DFT results

Crystal & Space group & Functional & Remark & Formation energy from the elements [eV per atom] \\
\hline
CuHg₂InS₄ & Cm, No. 8 & GGA-PBEsol & - & -0.32 \\
Li₂CdSnS₄ & I4̄2m, No. 121 & HSE & - & -0.95 \\
Co₇Ge & Fm3̄m, No. 225 & RPA@PBEsol & doubtful: it includes the strain energy of another functional's geometry & -0.04 \\
PbMg4S3Se2 & Imm2 & r2SCAN+rVV10 & - & -1.33 \\
K2Al2S3Te & C2 & PBEsol+D3(BJ) & doubtful: it includes the strain energy of another functional's geometry & -1.17 \\
LiRu2P & Cmcm & MACE-MPA-0 (machine-learned potential) & doubtful: it relaxed to a cell whose proportions differ from the given one's by over 8% & -0.38 \\
Sc₂Ti₂WAl₃ & I4̄m2, No. 119 & GGA-PBEsol & - & -0.30 \\
NaSr₂Pb₂B₃N₆ & Fmmm, No. 69 & HSE & - & -0.55 \\
Hg₂SnS₂Te & P3m1, No. 156 & GGA-PBEsol & - & -0.19 \\
BaBiO₃ & P1̄, No. 2 & BEEF-vdW & doubtful: it includes the strain energy of another functional's geometry & -1.91 \\
MnSi₂ & P4/mmm, No. 123 & r²SCAN & - & 0.08 \\
Ge₃Bi₆SbAs₂ & C2/m, No. 12 & PET-MAD-S 1.6 (machine-learned potential) & - & 0.22 \\